- single Co adatom on Si-substituted Cu(100) (Si in 1/4 of the top layer): r2SCAN+rVV10 (remark: this method missed its lab check on metal adatoms; the adatom is metastable, as it's lower once it enters or rearranges the surface; the added element's arrangement is assumed) adsorption energy relative to the free atom (negative = bound) -3.476 eV